Computed values

r2SCAN predicts that BaMgZnO3 in Cmcm has an unsigned quadrupole coupling constant (QCC) of Mg of 5.64 MHz, a highest nuclear quadrupole resonance frequency of magnesium of 1.69 MHz, a Vzz(Zn) of 1.62 ×10²¹ V/m², a Zn-site field-gradient asymmetry parameter of 0.15, an unsigned quadrupole coupling constant (QCC) of Zn of 4.77 MHz and a highest nuclear quadrupole resonance frequency of zinc of 1.42 MHz. r²SCAN+rVV10 gives Ba2PdBi6 in P-3m1 an unsigned quadrupole coupling constant (QCC) of Pd of 22.6 MHz, a highest nuclear quadrupole resonance frequency of palladium of 6.79 MHz, a Vzz(Bi) of 37.7 ×10²¹ V/m², a Bi-site field-gradient asymmetry parameter of 0.60, an unsigned quadrupole coupling constant (QCC) of Bi of 385 MHz and a highest nuclear quadrupole resonance frequency of bismuth of 62.2 MHz. r²SCAN+rVV10 gives K2Sc2NpSe6 in C2/m an unsigned quadrupole coupling constant (QCC) of Sc of 0.541 MHz and a highest nuclear quadrupole resonance frequency of scandium of 0.108 MHz. r²SCAN+rVV10 gives CaPdSb2 in Cmcm an unsigned quadrupole coupling constant (QCC) of Pd of 64.7 MHz and a highest nuclear quadrupole resonance frequency of palladium of 19.2 MHz.